First-principles data

## ZrSiC2 (Cm, monoclinic)
r2SCAN-L results
remark: doubtful
m_h* (harmonic average over directions): 0.849 m_e